{"formula": "monoclinic P21/c ZrO2 with 18.8% cation-site La doping and 4.69% of O sites vacant for charge compensation", "case": "zero pressure, one Zr26La6O61 SQS", "xc": "r2SCAN+rVV10", "density [g/cm³]": 5.871, "effective polar phonon frequency [cm-1]": 306}
{"formula": "reaction Rh(acac)(cod)(g) + 11 HCOOH(g) → Rh(s) + 24 CO(g) + 41/2 H2(g)", "case": "acac: acetylacetonate, cod: 1,5-cyclooctadiene", "xc": "rev-vdW-DF2", "remark": "this method missed its lab check, putting depositions too far uphill", "electronic reaction energy [eV]": 30.85, "reaction free energy with each gas at 1 bar (200 °C) [eV]": 3.70, "reaction free energy with each gas at 1 bar (300 °C) [eV]": -0.83, "reaction free energy with each gas at 1 bar (400 °C) [eV]": -5.39}
{"formula": "acac* + HCOOH* → Hacac* + HCOO* on Co(0001)", "case": "Hacac: acetylacetone (enol), acac: acetylacetonate", "xc": "r2SCAN+rVV10//rev-vdW-DF2", "remark": "the same calculation in rev-vdW-DF2 missed its lab check", "activation barrier from the separately adsorbed reactants [eV]": 0.61}
{"formula": "Al-doped Ge (Fd-3m, 3.4×10²⁰ cm⁻³, 0.781 at.% substitutional Al)", "case": "periodically repeated neutral dopants, lattice constants fixed at the undoped r2SCAN values, no SOC, L-point conduction band edge", "xc": "LAK on r2SCAN geometries", "remark": "the same calculation in HSE06 missed its lab check", "rise of the absorption edge [eV]": 0.386, "optical effective mass of the holes [m_e]": 0.282, "unscreened plasma energy [eV]": 1.29}
{"formula": "Si(100)-(2×1):H with one H per dimer atom", "case": "etch step (*O)(*Si)(*SiH)SiF + HF(g) + H2O(g) → (*Si)(*SiH)SiF2···*OH + H2O(g) (HF adding across the Si-O back bond, with H2O as the proton's relay; O inserted in one of its back bonds), cell area 1.18 nm²", "xc": "r2SCAN+rVV10", "remark": "its k-points omit Γ, so the gap may be too wide", "calculated gap of the thin slab with its surface states (before the step) [eV]": 1.85, "calculated gap of the thin slab with its surface states (at the transition state) [eV]": 1.79, "calculated gap of the thin slab with its surface states (after the step, with any gaseous product gone) [eV]": 1.77}
{"formula": "hydrogenated amorphous silicon carbonitride (SiCN:H) with 39% H (modelled as Si36N22C28H54)", "case": "reaction Si-CH3 + HCl → Si-Cl + CH4 of one molecule with one Si-CH3 bond, mean over 3 typical bonds", "xc": "PBE0-D3(BJ) on r2SCAN+rVV10 geometries", "remark": "barely checked against measurements; the glass is a bond-switching model; probably about 0.2 eV too low, to judge by coupled cluster on molecules; many such bonds gave no path; at some sites a higher saddle may lie on the way", "transition-state energy (relative to the free gas and the empty glass) [eV]": 1.26, "activation barrier (from the molecule's lowest state beside the bond) [eV]": 1.75}
{"formula": "gas-phase reaction TaFCl4 → TaCl4 + F", "xc": "a collision-limit estimate on CCSD(T)//PBE0-D3(BJ)", "remark": "not checked against measurements", "log10 of an upper bound on the high-pressure rate constant in s⁻¹ (200 °C)": -39.7, "log10 of an upper bound on the high-pressure rate constant in s⁻¹ (300 °C)": -29.8, "log10 of an upper bound on the high-pressure rate constant in s⁻¹ (400 °C)": -22.8}
{"formula": "Cl-terminated Ge(001)-(2×1)", "case": "reaction C (second layer) + Ge (top layer) → C (top layer) + Ge (second layer) (direct exchange between the top two layers; the two bonded atoms swap places directly, with no adatom or vacancy to help), 2.56 nm² supercell", "xc": "rev-vdW-DF2//r2SCAN+rVV10", "remark": "not checked against measurements", "activation barrier [eV]": 2.35, "reverse barrier [eV]": 1.78}
{"formula": "unsupported ultrathin film of rutile-phase TiO2 (P42/mnm) consisting of 6 cation planes parallel to (101)", "case": "(2×1) surface cell of 50 Å², 5 HF adsorbed per side", "xc": "r2SCAN+rVV10", "remark": "not checked against measurements", "mean bond length of F bound to 1 cation (at the surface) [Å]": 1.81, "mean Bader charge of F bound to 1 cation (at the surface) [e]": -0.66, "mean bond length of F bound to 2 cations (at the surface) [Å]": 1.99, "mean Bader charge of F bound to 2 cations (at the surface) [e]": -0.73, "mean bond length of O bound to 2 cations (at the surface) [Å]": 1.80, "mean Bader charge of O bound to 2 cations (at the surface) [e]": -1.03}
{"formula": "a-SiO2 slab with 4.1 surface OH per nm²", "case": "reaction O-H* + MoO2Cl2 → O-MoO2Cl* + HCl at a full inhibitor layer of pyridine (bound by pyridine → pyridine*; 2.1 per nm²), less one molecule per cell,, surface cell area 1.45 nm²", "xc": "rev-vdW-DF2//r2SCAN+rVV10", "remark": "not checked against measurements; one patch of a glass that a learned potential made; the slab has a lower form", "transition-state energy (relative to the separated reactants) [eV]": -0.05, "activation barrier (from the adsorbed state) [eV]": 0.93, "reaction energy (from the separated reactants to the adsorbed products) [eV]": -0.20, "reaction energy (from the separated reactants to the separated products) [eV]": 0.06}
{"formula": "non-crystalline In-Ga oxide of metal composition In:Ga = 1:1", "case": "In atom (neighbours O at 2.07, 2.15, 2.16, 2.19 and 2.30 Å; nearest metal Ga at 3.08 Å; 4.47 Å from the defect) at interstitial H (charge 0; as H on metal; nearest metals Ga at 1.9 Å, Ga at 2.5 Å, In at 2.7 Å, Ga at 2.7 Å and In at 2.7 Å)", "xc": "LAK on r2SCAN geometries", "remark": "a learned potential made the glass; the isotropic part lacks core polarization; this form is never the stable one in HSE06", "isotropic ¹¹⁵In hyperfine coupling [MHz]": 69.8, "principal ¹¹⁵In hyperfine value (smallest in size) [MHz]": 65.1, "principal ¹¹⁵In hyperfine value (middle in size) [MHz]": 65.3, "principal ¹¹⁵In hyperfine value (largest in size) [MHz]": 79.1}
{"formula": "ordered Hf0.5Zr0.5O2", "sg": "P21", "case": "Ti(Hf) center, alloy with ordered site occupancies", "xc": "DFT (r2SCAN)", "remark": "the spin is unsure", "unpaired electrons (charge +2)": 0.0, "unpaired electrons (charge 0)": 0.0, "unpaired electrons (charge -1)": 1, "unpaired electrons (charge -2)": 2, "local moment on the Ti atom (charge -1, in its PAW sphere) [μB]": 0.87, "local moment on the Ti atom (charge -2, in its PAW sphere) [μB]": 1.44}
{"formula": "Sn(OtBu)4 adsorbed on bare Cu(111)", "case": "coverage 0.67 per nm², reacted: split into SnC12H27O3 (on Cu) and C4H9O (on Cu), 1 Sn-O bond opened", "xc": "r2SCAN+rVV10", "remark": "this method missed its lab check; other products may be lower", "reactive adsorption energy from the gas (negative if exothermic) [eV]": -3.41}
{"formula": "TiB2", "sg": "P6/mmm", "case": "Ni(Ti) center, element-rich limits at μ_i = μ_i(pure element) or where a vacancy formation energy reaches zero, other compounds neglected", "xc": "RPBE on r2SCAN geometries", "remark": "not checked against measurements; may not be converged with the cell's size", "solution energy (Ti-rich, Ni from bulk Ni) [eV]": 4.37, "solution energy (B-rich, Ni from bulk Ni) [eV]": 1.26}
{"formula": "amorphous phase of InGaZnO4 (3 K/ps quench)", "case": "In atom (with a share of the trapped electrons; neighbours O at 2.13, 2.20, 2.23, 2.35 and 2.46 Å; nearest metal Ga at 2.72 Å; 3.21 Å from the defect) at interstitial H (charge -1; as a hydroxyl; nearest metals Ga at 2.6 Å, Ga at 2.6 Å, Zn at 3.1 Å, Zn at 3.1 Å and Zn at 3.2 Å)", "xc": "HSE06 ΔSCF on r2SCAN geometries", "remark": "not checked against measurements; a learned potential made the glass; metals trap two of the electrons, and in HSE06 such forms are almost never as stable as charge +1; includes a lasting rearrangement of the glass; without the cell's charged background, about 0.2 eV higher per unit of positive charge", "core-level In 3d binding-energy shift (relative to its element's mean in the defect-free film) [eV]": -0.34}
{"formula": "TiO2:Zr (rutile, 4 Zr_Ti in 8 f.u.)", "case": "stress-free monoclinic Cm structure, one SQS configuration, indexed on the ideal rutile cell with a ≤ b", "xc": "r2SCAN+rVV10", "remark": "not checked against measurements; its symmetry isn't settled", "lattice constant a [Å]": 4.726, "lattice constant b [Å]": 4.726, "lattice constant c [Å]": 3.112, "volume per formula unit [Å³]": 34.76, "largest deviation of a cell angle from 90° [degrees]": 0.6}
{"formula": "amorphous Ta2O5 with an OH density of 4.7 per nm², holding the product of O-H* + MoO2Cl2 → O-MoO2Cl* + HCl", "case": "reaction MoO2Cl* + H2 → MoHO2* + HCl, surface cell area 1.27 nm²", "xc": "r2SCAN+rVV10", "remark": "one patch of a glass that a learned potential made; the precursor's own reaction is doubtful; the reference surface relaxed to a lower form; the slab has a lower form", "H-Cl distance at the transition state (a bond that the reaction forms) [Å]": 1.56, "Mo-H distance at the transition state (a bond that the reaction forms) [Å]": 1.85, "H-H distance at the transition state (a bond that the reaction breaks) [Å]": 1.00, "Mo-Cl distance at the transition state (a bond that the reaction breaks) [Å]": 3.05, "lower bound on the transition state's imaginary frequency [cm-1]": 240, "zero-point correction to the transition-state energy (relative to the separated reactants) [eV]": 0.10}
{"formula": "the gas-phase dissociative ionization e⁻ + SiH(OH)3 → Si(OH)3⁺ + H + 2 e⁻", "xc": "CCSD(T)//ωB97X-D3(BJ)", "remark": "not checked against measurements", "thermochemical threshold energy at 0 K [eV]": 10.85}
{"formula": "NiSi", "sg": "Pnma", "case": "unsupported 1.84-nm-thick nanosheet with (010) faces, made, slab of 11 atomic layers, ordered N adlayer (3.5 atoms/nm²) on the top surface", "xc": "DFT (r2SCAN)", "density of states at the Fermi level (per atom of the conductor) [states/(eV atom)]": 0.282}
{"formula": "alpha-Al2O3", "sg": "R-3c", "case": "C on Al's site next to a vacancy of Al, charge -1, spin 1/2, about C1 symmetry, nucleus: O with 3 Al at 1.87 to 1.94 Å, with the most spin", "xc": "DD-PBE0 on HSE06 geometries", "isotropic ¹⁷O hyperfine coupling a [MHz]": -58.6, "axial ¹⁷O hyperfine coupling b (A∥ = a + 2b) [MHz]": -127, "quadrupole coupling eQVzz/h of ¹⁷O [MHz]": -14.0, "net spin on the atom (in its Voronoi cell) [electrons]": 0.825}
{"formula": "H at an interstitial site in amorphous Ga-Zn oxide (Ga:Zn = 2:1 at. ratio)", "case": "N = 168 atoms, sample 1", "xc": "hybrid DFT (HSE06)", "remark": "a learned potential made the glass; not checked against measurements; the RPA puts such levels lower in energy", "transition level below conduction band (+1/-1, between each charge's most stable site, counting only the hydride at -1) [eV]": -0.10, "transition level below conduction band (+1/-1, between each charge's most stable site) [eV]": -0.09}
{"formula": "LuAg2", "sg": "I4/mmm", "case": "r2SCAN-optimized geometry", "xc": "DFT (PBEsol)", "ballistic conductance per area (across the (001) plane) [×10¹⁵ S/m²]": 0.436, "ballistic conductance per area (across the (100) plane) [×10¹⁵ S/m²]": 0.463, "ballistic conductance per area (across the (110) plane) [×10¹⁵ S/m²]": 0.499, "ballistic conductance per area (across the (101) plane) [×10¹⁵ S/m²]": 0.473, "ballistic conductance per area (across the (111) plane) [×10¹⁵ S/m²]": 0.491}
{"formula": "amorphous In-Ga-Zn oxide (In:Ga:Zn = 5:1:6)", "case": "Zn atom (bonded to 4 O; 3.71 Å from the defect) at an O vacancy (charge +2; the missing O was bonded to 2 In and 2 Zn; nearest metals In at 2.5 Å, Zn at 2.6 Å, Zn at 2.6 Å, Zn at 2.6 Å and In at 2.7 Å)", "xc": "HSE06 on r2SCAN geometries", "remark": "such values missed their lab check; a learned potential made the glass", "quadrupole coupling C_Q of ⁶⁷Zn [MHz]": 14.6}
{"formula": "an isolated pair of neutral K and Hf atoms", "case": "lowest electronic state found, relative to the separate atoms", "xc": "scalar-relativistic ωB97M-V", "remark": "not checked against measurements", "interaction energy (0.7 Å apart) [eV]": 586.5, "interaction energy (0.8 Å apart) [eV]": 357.8, "interaction energy (0.9 Å apart) [eV]": 223.6}
{"formula": "polar orthorhombic Hf0.5Zr0.5O2 with Ti substituting for 12.5% of the cations", "case": "(001) film with ε_xx = ε_yy = +2% in the film plane, one quasirandom Hf14Zr14Ti4O64 supercell, monodomain, index 1 for the long axis, index 3 for the polarization direction relative to fluorite", "xc": "r2SCAN+rVV10", "clamped-ion piezoelectric constant e33 [C/m²]": 0.57, "internal-strain part of the piezoelectric constant e33 [C/m²]": -4.08, "clamped-ion elastic constant C33 [GPa]": 427}
{"formula": "H2PO4⁻-induced splitting of Ge(OH)3-OGe(OH)3 (GeO2 model cluster) at its Ge–O bond under aqueous conditions", "case": "extra explicit waters: 3, etchant: 1 M, mechanism: associative", "xc": "ωB97M-V/SMD//B3LYP-D4", "remark": "this method missed its lab check", "electronic energy of the product complex relative to the separated reactants [kJ/mol]": -80.2}
{"formula": "the gas-phase dissociative ionization e⁻ + Sc(OMe) → Sc + OCH3⁺ (rearranged) + 2 e⁻", "xc": "r2SCAN-D4//ωB97X-D3(BJ)", "remark": "not checked against measurements", "thermochemical threshold energy at 0 K [eV]": 12.04}
{"formula": "CuAu", "sg": "P4/mmm", "case": "slip by 1/6[11-2] on (111)", "xc": "LDA on r2SCAN geometries", "remark": "not checked against measurements; the energy rises all the way to the end", "unstable stacking fault energy (relaxed only along the normal) [mJ/m²]": 237}
{"formula": "Al/Ir-terminated IrAl(110) with adsorbed IrF2", "xc": "r2SCAN+rVV10//rev-vdW-DF2", "remark": "the same calculation in rev-vdW-DF2 missed its lab check", "formation energy (against Ir(s), HF(g) and H2(g)) [eV]": 0.65}
{"formula": "amorphous Si3N4 with 4.3 F and 4.3 NH per nm²", "case": "band of the Si-F stretch of F bonded to Si (mixed with the Si-N stretch of NH bonded to two Si; motion of the slab's own bonds; the higher in wavenumber of 2 such; 2 modes per cell), 1.2 nm² surface cell", "xc": "r2SCAN+rVV10", "remark": "not checked against measurements; one small patch, and a learned potential made the glass", "infrared intensity (per cell, field normal to the surface) [km/mol]": 130}
{"formula": "*CCHCHO + *O → *CCHCO + *OH on Ru(0001)", "xc": "r2SCAN+rVV10//rev-vdW-DF2", "remark": "the same calculation in rev-vdW-DF2 missed its lab check", "activation barrier from the separately adsorbed reactants [eV]": 1.72}
{"formula": "non-crystalline Ga-Zn oxide of metal composition Ga:Zn = 1:2", "case": "O atom (bonded to 1 Ga and 3 Zn; 3.24 Å from the defect) at an O vacancy holding one H (charge +1; as H on metal; the missing O was bonded to 2 Ga and 1 Zn; nearest metals Ga at 1.7 Å, Zn at 2.9 Å, Ga at 3.0 Å, Zn at 3.4 Å and Zn at 3.4 Å)", "xc": "DFT (r2SCAN)", "remark": "not checked against measurements; a learned potential made the glass; without the cell's charged background, about 0.2 eV higher per unit of positive charge; with the core hole its sign may differ", "initial-state O 1s binding-energy shift (relative to its element's mean in the defect-free film) [eV]": -0.02, "initial-state O 1s binding-energy shift (relative to the same atom without the defect) [eV]": -0.57}